DFT results

We ran RPBE on the fcc Cu asymmetric tilt GB (Σ = 5, boundary planes (670) and (9-20), tilt axis [001]) (remark: not checked against measurements) and found that its W_sep (work of separation) is 1.90 J m⁻².
When the bcc Mo(110)/Mo(110) interface with 7.1 × 10¹⁴ N atoms/cm² between the two sides (listed from the bottom up, close-packed rows parallel) is calculated with r2SCAN (remark: this method missed its lab check; an idealized interface), the lowest work of separation over all cuts is 4.11 J m⁻².